{"formula": "amorphous In-Ga-Zn-O (In:Ga:Zn = 2:2:1)", "case": "O atom (bonded to 2 In, 1 Ga and 1 Zn at 1.81 to 2.51 Å), defect-free, quenched sample 8", "xc": "r²SCAN", "remark": "such values missed their lab check; a learned potential made the glass; the sign means little, as η is near 1", "¹⁷O quadrupolar coupling constant C_Q [MHz]": 2.50, "asymmetry parameter of the nuclear quadrupole interaction": 0.98}
{"formula": "low-density a-InGaZnO4 (ρ = 4.75 g/cm³)", "case": "O atom (bonded to 1 In, 1 Ga and 1 Zn at 1.81 to 2.10 Å), defect-free, quenched sample 3", "xc": "r2SCAN with semicore states", "remark": "such values missed their lab check; a learned potential made the glass", "¹⁷O quadrupolar coupling constant C_Q [MHz]": 4.39}
{"formula": "amorphous In-Ga-Zn oxide (In:Ga:Zn = 2:1:3)", "case": "O atom (bonded to 1 In, 1 Ga and 1 Zn at 1.86 to 2.22 Å), defect-free, quenched sample 2", "xc": "r²SCAN", "remark": "such values missed their lab check; a learned potential made the glass", "¹⁷O quadrupolar coupling constant C_Q [MHz]": 4.41, "asymmetry parameter of the nuclear quadrupole interaction": 0.73}
{"formula": "amorphous GaZnO_x (Ga/Zn = 2/1)", "case": "O atom (bonded to 3 Ga; 3.22 Å from the defect) at an O vacancy (charge +2; the missing O was bonded to 2 Ga and 1 Zn; nearest metals Zn at 2.6 Å, Ga at 2.9 Å, Ga at 3.0 Å, Ga at 3.1 Å and Ga at 3.2 Å)", "xc": "r²SCAN", "remark": "such values missed their lab check; a learned potential made the glass", "¹⁷O quadrupolar coupling constant C_Q [MHz]": 5.79, "asymmetry parameter of the nuclear quadrupole interaction": 0.57}